| Formula | Symmetry | Case | Method | Remark | Result |
|---|---|---|---|---|---|
| monoclinic HfO$_2$ | - | W$_{\mathrm{Hf}}$–C$_{\mathrm{O}}$ pair, charge +1, spin 1/2, on the O site with 4 Hf at a mean 2.20 Å, about C1 symmetry, nucleus: W with 6 O at 1.89 to 2.25 Å and 1 C at 1.91 Å, part of the defect, 1.91 Å from the atom with the most spin | PBEsol on HSE06 geometries | transition-metal guests' couplings missed their lab check; this charge is never the stable one; the isotropic part lacks core polarization | b(¹⁸³W) (hyperfine tensor with A∥ = a + 2b) 3.21 MHz |
| alpha-quartz SiO2 | P3221 | B on Si's site next to Zr on Si's site, charge 0, spin 1/2, about C1 symmetry, nucleus: Si with 4 O at 1.61 to 1.63 Å, 3.9 Å from the atom with the most spin | DD-PBE0 on HSE06 geometries | - | integrated spin magnetization in the atom's Voronoi volume -0.001 electrons |